First-principles data

formula  symmetry  system  theory  remark  result
Ag$_{9}$InSnSb  P4mm  -  GGA-PBEsol  -  density of states within about 0.4 eV of the Fermi level 0.315 states/eV per atom
ordered WGe$_{0.8}$Si$_{1.2}$  Cm  -1% isotropic strain within the (001) plane  r²SCAN  -  density of states within about 0.4 eV of the Fermi level 0.137 states/eV per atom
HfTiTa2Si8  Pm  -3.6% biaxial strain in the (001) plane  GGA-PBEsol  -  density of states within about 0.4 eV of the Fermi level 0.393 states/eV per atom
HfTi$_{7}$Si$_{7}$Ge  Pm  -  AM05  -  density of states within about 0.4 eV of the Fermi level 0.408 states/eV per atom
Nb$_{4}$Hf$_{4}$CN$_{7}$  Amm2  under 5 GPa pressure  GGA-PBE  doubtful  density of states within about 0.4 eV of the Fermi level 0.369 states/eV per atom
Hf$_{2}$MoVO$_{8}$  Cmm2  -  GGA-PBE  doubtful: the average over energy may be far from the value at the Fermi level itself, and can even change the other way  density of states within about 0.4 eV of the Fermi level 0.310 states/eV per atom; spin polarisation near the Fermi level 88.62 %
Ruddlesden–Popper Sr3V2O7  I4/mmm  +1% uniaxial strain along [001]  rSCAN  -  density of states within about 0.4 eV of the Fermi level 0.306 states/eV per atom
NbAl$_{5}$  P6$_{3}$22  -  GGA-PBEsol  doubtful  density of states within about 0.4 eV of the Fermi level 0.498 states/eV per atom
Pt8GeSi3  P2/m  +0.5% biaxial strain in the (001) plane  GGA-PBEsol  -  density of states within about 0.4 eV of the Fermi level 0.266 states/eV per atom; energy relative to the unstrained cell 0.865 meV/atom; mean in-plane stress, positive in tension 1.730 GPa
Na5InGe2  P21/m  +1.6% uniaxial strain along [100]  PBE+D3  doubtful: the average over energy may be far from the value at the Fermi level itself, and can even change the other way  density of states within about 0.4 eV of the Fermi level 0.177 states/eV per atom
Y$_{4}$Al$_{4}$Ge$_{3}$Si  Amm2  under biaxial strain of +3% in the (001) plane, other dimensions fixed  GGA-PBEsol  -  density of states within about 0.4 eV of the Fermi level 0.327 states/eV per atom; energy relative to the unstrained cell 21.56 meV/atom; mean in-plane stress, positive in tension 5.559 GPa
Ti$_{3}$Ta$_{5}$C$_{4}$  P3m1  -  GGA-PBE  -  density of states within about 0.4 eV of the Fermi level 0.642 states/eV per atom
La$_{2}$PbSnS$_{6}$  P2$_{1}$/c  ε = -3.6% along [100], all other strain components zero  GGA-PBEsol  -  density of states within about 0.4 eV of the Fermi level 0.225 states/eV per atom; energy relative to the unstrained cell 8.448 meV/atom; uniaxial stress, positive in tension -3.046 GPa
InBiGaAlSb$_{4}$  Aem2  -2% isotropic strain within the (100) plane  GGA-PBEsol  -  density of states within about 0.4 eV of the Fermi level 0.277 states/eV per atom; energy relative to the unstrained cell 4.881 meV/atom; mean in-plane stress, positive in tension -1.061 GPa
Ga$_{7}$NSb$_{6}$  R3m  -  r²SCAN  -  density of states within about 0.4 eV of the Fermi level 0.111 states/eV per atom
LaOs$_{4}$Sb$_{12}$  Im$\bar{3}$  under 6 GPa pressure  DFT-LDA  doubtful  density of states within about 0.4 eV of the Fermi level 0.311 states/eV per atom
ZrPt$_{3}$Se$_{5}$Te$_{3}$  P3m1  -  PBE+D3(BJ)  -  density of states within about 0.4 eV of the Fermi level 0.337 states/eV per atom
WNbCrN$_{3}$  R32  -  DFT-LDA  -  density of states within about 0.4 eV of the Fermi level 0.564 states/eV per atom; spin polarisation near the Fermi level 17.18 %; largest spin moment on one atom 0.684 μB
Ni$_{2}$AuSn  P4/mmm  -  GGA-PBEsol  -  density of states within about 0.4 eV of the Fermi level 0.615 states/eV per atom
Sr$_{3}$ZrRuO$_{7}$  I4mm  -  r²SCAN  -  density of states within about 0.4 eV of the Fermi level 0.173 states/eV per atom; spin polarisation near the Fermi level -86.04 %; largest spin moment on one atom 1.155 μB
pyrite-type FeTe$_{2}$  -  -  rev-vdW-DF2  doubtful: the average over energy may be far from the value at the Fermi level itself, and can even change the other way  density of states within about 0.4 eV of the Fermi level 0.346 states/eV per atom
VSnS$_{4}$  Imma  -  GGA-PBEsol  -  density of states within about 0.4 eV of the Fermi level 0.487 states/eV per atom; spin polarisation near the Fermi level 32.70 %; largest spin moment on one atom 0.753 μB
PbSi$_{5}$C$_{3}$Ge$_{3}$  Cm  -  r²SCAN  -  density of states within about 0.4 eV of the Fermi level 0.151 states/eV per atom
Fe$_{3}$Co$_{4}$Ni$_{2}$Sn$_{3}$  P$\bar{3}$m1  -  r²SCAN  -  density of states within about 0.4 eV of the Fermi level 0.520 states/eV per atom; spin polarisation near the Fermi level -41.85 %; largest spin moment on one atom 3.186 μB